Pt4Ni4Ga intermetallic (I4/mmm, no. 139) was studied in PET-OMat-S (machine-learned potential), where its elastic constant C44 equals 103.3 GPa, its Poisson's ratio (Hill average) equals 0.337, its longitudinal speed of sound in a polycrystal equals 4.536 km/s, its transverse speed of sound in a polycrystal equals 2.249 km/s and its elastic Debye temperature equals 316.9 K.
Co6NiAgCu4 intermetallic (Cm, no. 8) was studied in EAM (force field), where its volume equals 11.9 Å³/atom.
Within TM, VMoS2TeSe (Pm, no. 6) is found to have a density of states within about 0.4 eV of the Fermi level of 0.275 states/eV per atom, a spin polarisation near the Fermi level of -35.65 % and a largest spin moment on one atom of 0.818 μB.
Within r2SCAN, the (010) surface of Ca3Zn4 intermetallic (Immm, no. 71) (d_slab = 4.4 Å) is found to have a work function of 3.02 eV.